- clean nickel (111) surface, ordered monolayer of the amine C18H39N (R-NH2 → RNH2*, R = octadecyl), 4.81 molecules/nm², 1 per cell: optB88-vdW on rev-vdW-DF2 geometries (remark: this kind of calculation missed its lab check; such changes were mostly too negative; noisy by about 0.05 eV) change in work function on coating -3.10 eV
- uncovered (110) surface of TiO₂ with the rutile structure, ordered monolayer of the amine C10H6F17N (R-NH2 → RNH2*, R = 1H,1H,2H,2H-perfluorodecyl), 3.49 molecules/nm², 2 per cell: rev-vdW-DF2 (remark: this kind of calculation missed its lab check; sensitive to the slab's thickness; such changes were mostly too negative) change in work function on coating (the step in the vacuum level, with no band bending) -0.75 eV
- clean platinum (111) surface, ordered monolayer of the thiol C7H8S (R-SH → RS* + ½ H2, R = benzyl), 3.75 molecules/nm², 1 per cell: optB88-vdW on rev-vdW-DF2 geometries (remark: this kind of calculation missed its lab check; such changes were mostly too negative; noisy by about 0.05 eV) change in work function on coating -2.01 eV
- bare ZrN(100) surface, ordered monolayer of the phosphonic acid C4H11O3P (R-PO(OH)2 → RPO3H* + ½ H2, R = butyl), 3.82 molecules/nm², 2 per cell: BEEF-vdW on rev-vdW-DF2 geometries (remark: this kind of calculation missed its lab check; such changes were mostly too negative) change in work function on coating 0.26 eV